{"compound": "SrAuIn₂Ge (strontium gold indium germanide)", "space_group": "I4mm", "system": "Na substitutional on Sr (Na_Sr), 1 in every 5 substituted", "method": "DFT (PBEsol)", "near-Fermi-level density of states (DOS, window half-width ≈ 0.4 eV) [states/eV per atom]": 0.288}
{"compound": "MgY2Rh4P3", "space_group": "C222", "system": "Lu substituting for Y, 1 in 6", "method": "r2SCAN+SOC", "near-Fermi-level density of states (DOS, window half-width ≈ 0.4 eV) [states/eV per atom]": 0.407}
{"compound": "Ca₂Pd₄ZnGe₃ (calcium palladium zinc germanide)", "space_group": "P4̄m2", "system": "In substitutional on Pd (In_Pd) (site 1 of 3), 1 in every 16 substituted", "method": "DFT (r2SCAN)", "near-Fermi-level density of states (DOS, window half-width ≈ 0.4 eV) [states/eV per atom]": 0.452}
{"compound": "BaYB₁₂ (barium yttrium boride)", "space_group": "P4/mmm", "method": "hybrid DFT (HSE06)", "near-Fermi-level density of states (DOS, window half-width ≈ 0.4 eV) [states/eV per atom]": 0.061}
{"compound": "CsCl-type CoSi", "space_group": "Pm-3m", "system": "Zn substituting for Co, 6.25% Zn", "method": "DFT (r2SCAN)", "near-Fermi-level density of states (DOS, window half-width ≈ 0.4 eV) [states/eV per atom]": 0.537, "DOS spin polarization near E_F [%]": -58.92, "net spin magnetic moment per cell [μB]": 12.15, "largest single-site spin moment (m_max) [μB]": 0.924}
{"compound": "Pt-In compound Pt₃In", "space_group": "C2/m", "method": "optB88-vdW", "near-Fermi-level density of states (DOS, window half-width ≈ 0.4 eV) [states/eV per atom]": 0.625}
{"compound": "Pd-Au-Cu-Zn compound PdAu₂Cu₂Zn₂", "space_group": "C2/m", "method": "DFT (PBEsol)", "near-Fermi-level density of states (DOS, window half-width ≈ 0.4 eV) [states/eV per atom]": 0.307}
{"compound": "Sc-Pd-Ni compound ScPdNi₄", "space_group": "F4̄3m", "system": "Y substitutional on Sc (Y_Sc), 1 in every 4 substituted", "method": "optPBE-vdW", "near-Fermi-level density of states (DOS, window half-width ≈ 0.4 eV) [states/eV per atom]": 1.371}